DFT results

[LDA] Pt5Sn2 (P4/mmm) (remark: doubtful: it includes the strain energy of another functional's geometry): heat of formation = -0.34 eV/atom
[vdW-DF2] Zn2Cd2SSeTe2 (P-4) (remark: doubtful: it includes the strain energy of another functional's geometry): heat of formation = -0.55 eV/atom
[MACE-MPA-0+D3(BJ) (machine-learned potential)] AlBiTaNbO₈ (#3): heat of formation = -2.62 eV/atom
[MS-PBEl] HfIr₂In (#139) (remark: doubtful: it includes the strain energy of another functional's geometry): heat of formation = -0.65 eV/atom